First-principles data

HSE06 run on Al4Sb3As (space group P-43m), Cl on As's site, an ordered alloy, with the pure elements as reservoirs (remark: not checked against measurements) finished: defect formation enthalpy with the Fermi energy at midgap = 1.30 eV, favoured charge state with the Fermi energy at the middle of the band gap = 2 e, defect formation energy of the +2 charge state for E_F at the valence band edge = -0.12 eV, defect formation energy of the 0 charge state for E_F at the valence band edge = 1.57 eV
rev-vdW-DF2 run on reaction SiH2I2* → SiHI2* + H* on Si-terminated MnP-type RhSi(011) (axes b < a < c) precovered with 4.4 CH2CHCH2 per nm², slab cell with a surface area of 1.58 nm² (remark: this method missed its lab check on clean surfaces' barriers; the barrier may be too low, as DFT didn't follow the whole path) finished: E_TS − E_IS, with the adsorbed reactant as initial state = 1.17 eV, E_TS − E(gas-phase reactant) = 0.69 eV
HSE06 run on ferroelectric LiNbO3, point defect Cu_Nb (remark: less sure for a partly filled d or f shell; the host's gap is unsure; this method missed its lab check) finished: (3-/4-) CTL above the VBM = 4.21 eV, (3-/4-) CTL below the CBM = 0.92 eV
BEEF-vdW on rev-vdW-DF2 geometries run on bare NiAl(110), ordered monolayer of the phosphonic acid C11H23O3P (R-PO(OH)2 → RPO3H* + ½ H2, R = undec-10-enyl) (remark: this kind of calculation missed its lab check) finished: grafting density σ with the lower energy per molecule (tested at 3.46 and 4.33) = 4.33 molecules/nm²
r2SCAN+rVV10 run on amorphous Si3N4 with 4.3 F and 4.3 NH per nm², etch step (*N)SiF3 + Cl(g) → *N• + SiClF3(g) (Cl• breaking the last Si-N back bond, from the Si side; once the site has reacted with 2 HF), initial bond lengths at one Si site: Si–F 1.57, 1.58, 1.58 Å, Si–N 1.67 Å, cell area 1.16 nm² (remark: one patch of a glass that a learned potential made; one site of one small amorphous model; the surface is metastable, as it has a lower form; without the halogen atom's spin-orbit coupling) finished: change in zero-point energy from the separated reactants to the transition state = -0.02 eV, ΔZPE of adsorption before reaction = 0.02 eV
RPBE//rev-vdW-DF2 run on surface reaction O2(ad) → 2 O(ad) on Ir(211) with coadsorbed CH2CHCH2 (1.8 nm⁻²), slab cell with a surface area of 1.09 nm² (remark: any barrier to entering the layer is left out; no saddle was found on the path) finished: highest energy on the proposed pathway, relative to the vapor-phase reactant = -1.91 eV
PBEsol ΔSCF on r2SCAN+rVV10 geometries run on clean (0001) face of Al2O3 in the alpha phase, F atom (bonded to C, and to Al of the surface) of intact adsorbed CH3F, coverage = 0.73/nm2 (remark: not checked against measurements; less sure, as electrons probably drifted into a level that the hole pulls down) finished: F 1s binding energy shift relative to F bonded to C in gas-phase CH3F = 1.04 eV
HSE06 on r2SCAN geometries run on Zn2SnO4 (P4122) with Ta on 6.25% of the Zn sites (1.5×10²¹ cm⁻³), periodic array of neutral dopants, site beside 6 O, at the undoped r2SCAN lattice, site symmetry 1, no spin-orbit coupling (remark: not checked against measurements) finished: calculated lowest maj.-spin in-gap IB mean energy, E − E_VBM = 0.11 eV, calculated bottom of the lowest in-gap impurity band (majority spin) above the VBM = 0.02 eV, calculated majority-spin lowest impurity band in the gap, top above the valence band maximum = 0.22 eV, electron filling of the lowest-lying majority-spin impurity band within the bandgap = 100 %, Ta contribution to the lowest impurity band within the band gap, majority-spin channel = 1 %, share on Ta's neighbours of the lowest majority-spin impurity band in the gap = 10 %
LAK on r2SCAN geometries run on amorphous phase of In-Ga-Zn-O with 1:3:6 cation stoichiometry, Ga atom (bonded to 4 O at 1.83 to 1.87 Å) (the lower in coupling of 2 such), undefected host, quenched structure no. 7 (remark: such values missed their lab check; a learned potential made the glass) finished: NQCC C_Q for Ga-71 = -7.2 MHz
LDA run on a bilayer of WSSe (S-W-Se from the bottom) on WSSe (Se-W-S from the bottom) in AbA BcB stacking, under a vertical pressure of 4 GPa, sites lettered from the bottom, anions in capitals (remark: not checked against measurements) finished: valence band edge referenced to the upper vacuum level = -4.443 eV, conduction band minimum relative to the top vacuum level = -3.766 eV
r2SCAN with HSE06 band edges run on B4C (space group Cm, no. 8), point defect O_i, growth conditions chosen to minimise the dopant's formation energy, O chemical potential -4.32 eV referenced to the element (remark: a lower state may be missing; the defect may not keep this charge in a larger cell; not checked against measurements) finished: defect formation energy of the +1 charge state for E_F at the valence band edge = 3.19 eV
r2SCAN run on wurtzite GaN (space group P63mc), Cd on Ga's site next to Mg on Ga's site, in its lowest form at each charge (remark: not checked against measurements) finished: lowest principal value of the elastic dipole tensor for q = -1, E_F = E_VBM (positive = expansive) = 10.5 eV, intermediate principal double-force moment of the defect (elastic dipole, positive = expansive), charge -1, Fermi level at the top of the valence band = 15.0 eV, maximum principal elastic dipole, charge -1, E_F − E_VBM = 0 (positive for expansion) = 15.8 eV
HSE06 run on near-interface N_O with added H in a-SiO2/a-InGaZnO4 (model 2), 1.8 Å deep in a-SiO2, measured from interface 1 (remark: one site in one model; the passivant doesn't stay bonded at the defect; includes a wider rearrangement of the stack; an unsure charge correction; not checked against measurements) finished: hydrogen binding energy with respect to interstitial H 5.0 Å into amorphous SiO2 (positive = bound), Fermi level at the valence-band maximum of amorphous InGaZnO4 = 1.57 eV
ωB97X-D3(BJ) run on gas-phase silylation Ir(acac)3 + SiH4 → Ir(SiH3)(acac)2 + Hacac, Hacac: acetylacetone (enol), acac: acetylacetonate finished: distance between the Ir and O atoms of the reacting bond in the first reactant = 2.01 Å, Mayer bond order in reactant 1 of the Ir–O bond involved in the reaction = 1.12, Hirshfeld charge of Ir in the first reactant = 0.36 e, length of the hydrogen–silicon bond that reacts in the second reactant = 1.48 Å, Mayer bond index for the H-Si bond that reacts in the second reactant = 0.96
HSE06 run on Lu2Au2In (space group P4/mbm) (remark: not checked against measurements; the lattice has imaginary phonons at 295 K in one or more functionals) finished: ballistic conductance per unit area across the (001) plane = 0.646 ×10¹⁵ S/m², ballistic conductance per unit area across the (100) plane = 0.296 ×10¹⁵ S/m², ballistic conductance per unit area across the (110) plane = 0.284 ×10¹⁵ S/m², ballistic conductance per unit area across the (101) plane = 0.616 ×10¹⁵ S/m², ballistic conductance per unit area across the (111) plane = 0.593 ×10¹⁵ S/m², ballistic conductance per area, mean over all planes = 0.459 ×10¹⁵ S/m²
PBEsol ΔSCF on r2SCAN geometries run on MgO (space group Fm-3m), Pd on Mg's site, charge +2, atom: O with 1 Pd at 2.03 Å and 5 Mg at 2.14 to 2.25 Å, 2.0 Å from the defect (remark: such values missed their lab check; less sure, as charge may have moved towards the hole) finished: O 1s core-level binding energy shift from the defect-free crystal = 1.42 eV